First-principles data

HSE06 run on Ga dangling bond back-bonded to three N atoms near the interface of Si3N4 on the polar faces of GaN, 0.6 Å into the GaN from interface 1, the Ga face, (0001), of GaN against Si3N4, total charge 0, reaction: among the atoms of Ga-H + HF, a step that breaks Ga-H, Ga-F, Si-F and N-H and forms Ga-F and H-H (remark: one path at one site in one model; a more direct path may be much lower; not checked against measurements) finished: forward barrier = 1.56 eV, reverse barrier = 1.00 eV
PBEsol run on vacancy-compensated La-doped Pca2₁ ZrO2 (La on 12.5% of cation sites, vacancies on 3.12% of O sites) with the dopants filling adjacent cation planes normal to b in turn, fully relaxed Zr28La4O62 supercell, single-domain, x_1 along the long axis and x_3 along P, with P referenced to fluorite (remark: not checked against measurements; linear only in small strains) finished: elastic constant C44 = 73 GPa, elastic constant C55 = 60 GPa, elastic constant C66 = 79 GPa
transition-state theory on PBEsol run on single Mo adatom on monolayer h-BN (remark: the same calculation in r2SCAN+rVV10 missed its lab check on barriers; the search for paths was incomplete; the prefactor is assumed, and may be tenfold off; only a scale, as the barrier is under 3 kT) finished: rate per path of hopping in the easiest direction (25 °C) = 5.7e+12 s⁻¹, rate per path of hopping in the easiest direction (100 °C) = 7.3e+12 s⁻¹, rate per path of hopping in the easiest direction (250 °C) = 1e+13 s⁻¹, rate per path of hopping in the easiest direction (400 °C) = 1.4e+13 s⁻¹
PBEsol on rescaled r²SCAN cells run on glassy Ru50Zr50, spin-unpolarized (remark: not checked against measurements; a learned potential made the glass) finished: density = 9.03 g/cm³
r²SCAN on r²SCAN+rVV10 geometries run on Si2N2O in non-crystalline form, one Kr atom, in the bottleneck ring (6 Si, 3 N, 3 O) of one supercell, centered 1.46 Å from the nearest atom of the undistorted network, nearest contact 2.24 Å (Kr–Si) (remark: not checked against measurements; a learned potential made the glass; bonds of the glass change; counted from a lower form of the glass) finished: barrier to diffusion (highest point of the easiest path through the glass, relative to the lowest site) = 6.93 eV
rev-vdW-DF2 on r²SCAN+rVV10 geometries run on Au adatom on free-standing monovacancy graphene (one C atom missing) (remark: not checked against measurements) finished: barrier to pass through the sheet from where it lands = 2.62 eV
rev-vdW-DF2 on r²SCAN+rVV10 geometries run on phosphosilicate glass with one P to eight Si (modelled as Si32P4O74), reaction P=O + NH3 → P(NH2)-OH of one molecule with one P=O bond, at one 1.46 Å bond picked as typical, with the attacked P bonded to O at 1.46, O at 1.55, O at 1.57 and O at 1.57 Å, and the double bond's O to 1 P (remark: not checked against measurements; the glass is a bond-switching model; other bonds change too) finished: energy of the molecule beside the bond before it reacts (relative to the free gas and the empty glass) = -0.58 eV
optB88-vdW//r²SCAN+rVV10 run on clean Ru(0001) surface, reaction Hf(MeCp)2Me(OMe) → Hf(MeCp)2(OMe)* + Me* (Hf(MeCp)2Me(OMe) = methoxo(methyl)bis(methylcyclopentadienyl)hafnium) at a full inhibitor layer of butylphosphonic acid (bound by BuPO3H2 → PC4H10O3* + ½ H2; 5.7 per nm²), 1.57 nm² surface unit cell (remark: not checked against measurements; a surface atom is drawn up, over an unknown barrier; the reference layer relaxed to a lower form; the top may be a constrained point on the way into the layer) finished: transition-state energy (relative to the separated reactants) = 6.33 eV, shift of the transition-state energy by the inhibitor (inhibited less uninhibited surface, each at its best site) = 7.64 eV
PBEsol on HSE06 geometries run on alpha-quartz SiO2, Ge–O defect pair (Ge_Si–O_i), charge +2, spin 1, about C1 symmetry, nucleus: Ge with 4 O at 1.69 to 1.91 Å, part of the defect, 3.3 Å from the atom with the most spin finished: quadrupole coupling eQVzz/h of ⁷³Ge = -56.7 MHz, net spin on the atom (in its Voronoi cell) = 0.000 electrons
optB88-vdW//rev-vdW-DF2 run on Mo(NH2)(OH)_ads → Mo(NH2)_ads + OH_ads on Mo2N(001) (β phase, Mo/N surface termination) (remark: this method puts whole depositions too far uphill; the program warned about an electronic state) finished: reaction energy (each species adsorbed separately) = 1.13 eV
PBE0-D3(BJ) run on gas-phase reaction Ga(OEt) → GaH + MeCHO (remark: not checked against measurements) finished: reaction enthalpy at 298 K = 197.7 kJ/mol, reaction entropy at 298 K and 1 bar = 139 J/(mol K)
r²SCAN on r²SCAN+rVV10 geometries run on HfO2(-111) (monoclinic, clean surface), C atom (bonded to 3 H and Si; one of 3 alike) of intact adsorbed SiMe3(NMe2), surface concentration Γ = 0.76 nm⁻² finished: Bader charge of C (ground state) = -0.74 e, Bader charge of C (with the core hole, counting its charge) = -1.38 e, adsorbate's gain of Bader electrons with the core hole (which overstates the charge transfer) = 0.09, range of the initial-state C 1s shifts over the like atoms (highest less lowest) = 0.50 eV
PBE0-D3(BJ) run on gas-phase reaction GeCl3(NEtMe) → GeCl3 + NEtMe (remark: not checked against measurements) finished: bond dissociation enthalpy at 298 K = 283.1 kJ/mol, reaction entropy at 298 K and 1 bar = 193 J/(mol K)
PBE0-D3(BJ)/SMD//B3LYP-D4 run on aqueous cleavage of the Si-O bond of Si(OH)3-OAs(OH)2 (a cluster model of arsenic-doped oxide) by acid hydrolysis with H3O⁺, 3 added explicit waters, c(etchant) = 1 mol/L, along the associative path (remark: this method missed its lab check; probably too high, as the hydronium must stay beside the bond) finished: Gibbs energy barrier at 25 °C (largest rise from the reactants or any minimum reached first) = 75.5 kJ/mol, log10 of the Eyring rate per bond in s⁻¹ (25 °C, 1 mol/L of etchant) = -0.4
transition-state theory on HSE06-D3(BJ)//r²SCAN+rVV10 run on H-covered pseudomorphic Si0.5Ge0.5(001)-2×1 with the in-plane lattice of Si, film strain −2.0%, reaction H* + H* → H2(g) (recombinative desorption) at the two atoms of one dimer (Si-H and Si-H), surface cell area 2.36 nm² (remark: r2SCAN+rVV10 missed its lab check on barriers; one random arrangement of the alloy) finished: log10 of the rate constant of crossing the barrier in s⁻¹ (400 °C) = -5.8, log10 of the rate constant of crossing the barrier in s⁻¹ (600 °C) = -1.4, log10 of the rate constant of crossing the barrier in s⁻¹ (800 °C) = 1.4, log10 of the rate constant of crossing the barrier in s⁻¹ (1000 °C) = 3.3
PBEsol run on interstitial O at the coincidence interface of B20 CoSi(001) with Ru(0001), one solute per 0.96 nm² of interface, lattice-matched at 5:15 surface cells with a 11.6° twist, mismatch strain of 2.5% and -1.4% taken up by Ru (remark: not checked against measurements; an idealized interface, with no sites tried inside the Ru; the interface was relaxed in a higher electronic state) finished: segregation energy from an interstitial site in bulk CoSi (negative if bound) (most stable site) = -1.87 eV